compound & space group & functional & remark & result \\
\hline
tetragonal Fe$_{6}$PdPt & P4/mmm & EAM (force field) & - & frequency of the lowest Γ-point optical mode (negative values denote imaginary frequencies) 98.51 1/cm \\
tetragonal Hf$_{2}$O$_{8}$TiZr & P$\bar{4}$2m & DFT-LDA & doubtful & conduction-band effective mass 2.46 m_0 \\